Calculations on LiLaTe2 in R-3m with MACE-MPA-0 (machine-learned potential) yield a volume of 31.9 Å³ per atom. Calculations on KAg3ZrSe3S in R3m with HSE06 yield a volume of 29.8 Å³ per atom. With PBEsol, we obtain for strontium lanthanum germanide (SrLaGe4) in I-4m2 a volume of 24.0 Å³ per atom. With PBEsol, we obtain for copper aluminum sulfide (Cu2AlS3) in Cm a volume of 17.7 Å³ per atom. With PBEsol, we obtain for silver tin selenide (Ag2Sn3Se8) in C2/m a volume of 25.2 Å³ per atom. Calculations on intermetallic CaPdIn2 in Cmcm with PBEsol yield a volume of 22.1 Å³ per atom. With PBEsol+D3, we obtain for bismuth antimonide (BiSb3) in R-3m a volume of 30.5 Å³ per atom. Calculations on Rb4AuBr2Cl in P2/m with PBEsol yield a volume of 39.0 Å³ per atom.